First-principles data

Ag1 Al1 Cd2 Se4 (I-42m, No. 121) by HSE06 hybrid DFT → theoretical band gap 1.83 eV